Simulation summary

## KOH·3H₂O [Cmm2]
r²SCAN+rVV10 results
crystal density: 1.93 g cm⁻³
ΔE vs. competing phases: 28 meV per atom
energy of cohesion: 3.57 eV/atom